{"formula": "In-Zn-O in the amorphous phase (In:Zn at. ratio 1:3)", "case": "Zn atom (bonded to 4 O; 2.97 Å from the defect) at interstitial H (charge -1; as a hydroxyl; nearest metals Zn at 2.4 Å, Zn at 2.4 Å, Zn at 2.7 Å, Zn at 2.8 Å and Zn at 2.9 Å)", "xc": "r²SCAN", "remark": "such values missed their lab check; a learned potential made the glass; it may ionize in a larger cell; metals trap two of the electrons, and in HSE06 such forms are almost never as stable as charge +1; includes a lasting rearrangement of the glass", "C_Q (e²qQ/h) of ⁶⁷Zn [MHz]": -15.8, "electric field gradient asymmetry parameter": 0.64}
{"formula": "a-InGaZnO (In:Ga:Zn = 1:3:6)", "case": "Zn atom (bonded to 5 O; to 4 O without the defect; 2.51 Å from the defect) at an O vacancy holding two H (charge +2; as one H on metal and a hydroxyl; the missing O was bonded to 2 Ga and 1 Zn; nearest metals Ga at 1.8 Å, Ga at 1.9 Å, Zn at 2.6 Å, Zn at 3.2 Å and Ga at 3.4 Å)", "xc": "LAK on r²SCAN geometries", "remark": "such values missed their lab check; a learned potential made the glass", "C_Q (e²qQ/h) of ⁶⁷Zn [MHz]": 10.3}
{"formula": "amorphous In-Ga-Zn oxide (In:Ga:Zn = 5:1:6)", "case": "Zn atom (bonded to 5 O; 3.44 Å from the defect) at an O vacancy holding two H (charge 0; as two H on metals; the missing O was bonded to 4 Zn; nearest metals Zn at 1.9 Å, Zn at 1.9 Å, Zn at 1.9 Å, Zn at 2.2 Å and Ga at 3.5 Å)", "xc": "r²SCAN", "remark": "such values missed their lab check; a learned potential made the glass", "C_Q (e²qQ/h) of ⁶⁷Zn [MHz]": -6.9, "electric field gradient asymmetry parameter": 0.55}
{"formula": "Ga-Zn-O in the amorphous phase (Ga:Zn at. ratio 2:1)", "case": "Zn atom (bonded to 3 O; to 4 O without the defect; 3.69 Å from the defect) at an O vacancy holding one H (charge -1; as H on metal; the missing O was bonded to 2 Ga and 1 Zn; nearest metals Zn at 1.8 Å, Ga at 1.8 Å, Ga at 2.4 Å, Ga at 3.0 Å and Ga at 3.2 Å)", "xc": "r²SCAN", "remark": "such values missed their lab check; a learned potential made the glass; it may ionize in a larger cell; metals trap two of the electrons", "C_Q (e²qQ/h) of ⁶⁷Zn [MHz]": 36.4, "electric field gradient asymmetry parameter": 0.54}
{"formula": "a-InGaZnO (In:Ga:Zn = 1:1:2)", "case": "Zn atom (bonded to 4 O at 1.95 to 2.05 Å), melt-quench model no. 7, without defects", "xc": "r²SCAN", "remark": "such values missed their lab check; a learned potential made the glass", "C_Q (e²qQ/h) of ⁶⁷Zn [MHz]": 21.1, "electric field gradient asymmetry parameter": 0.73}
{"formula": "In-Zn-O in the amorphous phase (In:Zn at. ratio 1:1)", "case": "Zn atom (bonded to 4 O; 2.85 Å from the defect) at an O vacancy holding two H (charge +2; as one H on metal and a hydroxyl; the missing O was bonded to 3 In and 1 Zn; nearest metals Zn at 1.8 Å, In at 2.2 Å, In at 2.3 Å, In at 2.8 Å and In at 3.0 Å)", "xc": "HSE06 on r²SCAN geometries", "remark": "such values missed their lab check; a learned potential made the glass", "C_Q (e²qQ/h) of ⁶⁷Zn [MHz]": 11.3}
{"formula": "Ga-Zn-O in the amorphous phase (Ga:Zn at. ratio 5:1)", "case": "Zn atom (bonded to 4 O; to 5 O without the defect; 3.13 Å from the defect) at an O vacancy holding one H (charge +1; as H on metal; the missing O was bonded to 3 Ga; nearest metals Ga at 1.8 Å, Ga at 2.3 Å, Ga at 3.1 Å, Zn at 3.1 Å and Ga at 3.5 Å)", "xc": "r²SCAN", "remark": "such values missed their lab check; a learned potential made the glass", "C_Q (e²qQ/h) of ⁶⁷Zn [MHz]": 27.1, "electric field gradient asymmetry parameter": 0.85}
{"formula": "a-InGaZnO (In:Ga:Zn = 1:3:2)", "case": "Zn atom (with a share of the trapped electrons; neighbours O at 1.96, 2.02 and 2.10 Å; nearest metal Zn at 2.48 Å; 1.66 Å from the defect) at an O vacancy with one H 2.6 Å away (charge -1; as H on metal; the missing O was bonded to 1 Ga and 3 Zn; the metals nearest to the vacant site are Ga at 1.5 Å, Zn at 1.7 Å, Zn at 1.8 Å, Zn at 3.0 Å and Ga at 3.3 Å)", "xc": "r²SCAN", "remark": "such values missed their lab check; a learned potential made the glass; metals trap two of the electrons, and in HSE06 such forms are almost never as stable as charge +1; the sign means little, as η is near 1", "C_Q (e²qQ/h) of ⁶⁷Zn [MHz]": 15.5, "electric field gradient asymmetry parameter": 0.93}